Simulation summary

Calculations on an O atom (bonded to 1 In and 2 Zn; 3.98 Å from the defect) at interstitial H (charge +1; as a hydroxyl; nearest metals Zn at 2.6 Å, Zn at 2.6 Å and In at 3.1 Å) in a-InGaZnO4 at a low density of 4.75 g/cm³ with r²SCAN (remark: such values missed their lab check; a learned potential made the glass) yield a ¹⁷O QCC (C_Q) of 5.09 MHz and a quadrupole asymmetry parameter η of 0.46. Calculations on NF3/α-cristobalite SiO2(101) with 4.9 Si–CH3 nm⁻² (coverage 0.61 × 10¹⁴ cm⁻², molecular state) with rev-vdW-DF2//r2SCAN+rVV10 (remark: not checked against measurements; at best metastable, as a reacted form is lower in r2SCAN+rVV10) yield an adsorption energy, defined as E(adsorbate/surface) − E(surface) − E(free adsorbate) of -0.14 eV.